{"formula": "iridium gallium boride Ir2GaB2", "sg": "I4/mmm", "xc": "r²SCAN", "DOS within ~0.2 eV of E_F [states/eV per atom]": 0.409}